Computed values

formula	symmetry	system	theory	shortest Ar-Al interatomic distance [angstrom]	shortest Ar-Sc interatomic distance [angstrom]	off-center displacement of Ar from the vacancy at the nearest ideal Sc site [angstrom]
ScAl	Pm-3m	V_Sc–Ar complex, Ar with 8 Al and 6 Sc neighbors	r2SCAN	3.10	3.14	0.10